Simulation summary

formula	symmetry	case	method	outer atoms move out from slab middle (O) [Å]
BaBi₂O₄	C2/m	(001) slab, top layer O, then BaBi	r²SCAN+rVV10	-0.24